{"formula": "Hf", "sg": "Fm-3m", "case": "(110) surface, 14.0 Å film", "xc": "PBE", "DOS within ~0.2 eV of EF [states/eV per atom]": 1.346}
{"formula": "Ti2PBr", "sg": "P-6m2", "xc": "PBE", "remark": "doubtful", "DOS within ~0.2 eV of EF [states/eV per atom]": 0.353}